DFT results

## lone Ga atom on a substrate-free pristine 1H-WSe2 single layer, where it lands
r2SCAN+rVV10 results
remark: the spin state depends on the k-mesh
site-projected moment of Ga (Hirshfeld scheme): 0.00 μB
net spin moment: 1 μB